1. Cu replacing Si at the coincidence heterointerface of CoSi(001) in the B20 structure and the Ti-terminated (111) face of TiN, 1.15 nm² of interface per solute atom, surface cell ratio 6:15, relative rotation 0°, residual TiN strain 1.5% / -2.4%: r2SCAN (remark: not checked against measurements; an idealized interface, with no sites tried inside the TiN; r2SCAN probably overstates its magnetism; the host has moments that may be an artifact; the interface was relaxed in a higher electronic state; the conductor would break within itself first) energy change on moving a substitutional solute atom from bulk CoSi to the TiN fracture surface 0.85 eV